Compound; Symmetry; Case; Functional; Remark; Result
Zr3S2Se2Te2; P3m1; on the lattice of Mo3S2Se2Te2; r²SCAN+rVV10; -; N(E) within ~0.2 eV of EF 0.555 states/eV per atom
Ti4InC2O; P-6m2; -; HSE06; -; "N(E) within ~0.2 eV of EF 0.278 states/eV per atom; Voigt–Reuss–Hill shear modulus 132.9 GPa; isotropic Young's modulus in the Voigt–Reuss–Hill (VRH) scheme 320.3 GPa; elastic constant C11 389.0 GPa; elastic constant C12 80.97 GPa; elastic constant C13 82.38 GPa"
LaRu2GeSi; I4mm; -; LDA; -; N(E) within ~0.2 eV of EF 0.449 states/eV per atom
ZrTiVN3; P3m1; -4.5% biaxial strain in the (11-20) plane, other dimensions held; PBEsol; -; "N(E) within ~0.2 eV of EF 0.462 states/eV per atom; strain energy per atom 98.93 meV/atom; mean in-plane stress σ∥ (positive = tensile) -39.49 GPa"
Nb4Ru2Mo3; P-3m1; -; LDA; -; N(E) within ~0.2 eV of EF 0.674 states/eV per atom
orthorhombic copper germanium selenide; -; +1.5% uniaxial strain along [010]; r2SCAN; -; "N(E) within ~0.2 eV of EF 0.126 states/eV per atom; strain energy per atom 1.230 meV/atom; applied uniaxial stress (σ > 0 for tension) 1.293 GPa"
MoIrCo5Al; Amm2; -0.5% biaxial strain in the (100) plane; PBEsol; doubtful: the average over energy may be far from the value at the Fermi level itself, and can even change the other way; N(E) within ~0.2 eV of EF 1.188 states/eV per atom
Mn2CoGe; F-43m; -; LDA; -; "N(E) within ~0.2 eV of EF 0.874 states/eV per atom; avg. Fermi velocity vF 1.267 10⁵ m/s; spin polarization ratio near the Fermi energy 89.23 %; largest on-site spin moment 2.420 μB"
ZrScRu7; Cm; -; v2-sregTM; -; N(E) within ~0.2 eV of EF 1.041 states/eV per atom
VRuCoSi3; Pmm2; -; r²SCAN+rVV10; -; N(E) within ~0.2 eV of EF 0.486 states/eV per atom
Pt4CoNi5; P4/mmm; -; LDA; -; "N(E) within ~0.2 eV of EF 1.574 states/eV per atom; spin polarization ratio near the Fermi energy -38.79 %; Voigt–Reuss–Hill shear modulus 104.6 GPa; isotropic Young's modulus in the Voigt–Reuss–Hill (VRH) scheme 277.1 GPa; elastic constant C11 440.3 GPa; elastic constant C12 170.7 GPa"
Cr3Si-type trimolybdenum silicide; -; -3% biaxial strain in the (001) plane; LDA; doubtful; N(E) within ~0.2 eV of EF 0.488 states/eV per atom
VPt8; I4/mmm; -; PBEsol; -; N(E) within ~0.2 eV of EF 1.008 states/eV per atom
Ti6CO2; P-31m; -; PBEsol; -; "N(E) within ~0.2 eV of EF 0.826 states/eV per atom; Voigt–Reuss–Hill shear modulus 84.98 GPa; isotropic Young's modulus in the Voigt–Reuss–Hill (VRH) scheme 223.3 GPa; elastic constant C11 333.0 GPa; elastic constant C12 140.7 GPa; elastic constant C13 126.6 GPa"
Ti2W7; P-3m1; -; optPBE-vdW; -; N(E) within ~0.2 eV of EF 0.765 states/eV per atom
InSbH6; Fm-3m; -; PBEsol; -; N(E) within ~0.2 eV of EF 0.119 states/eV per atom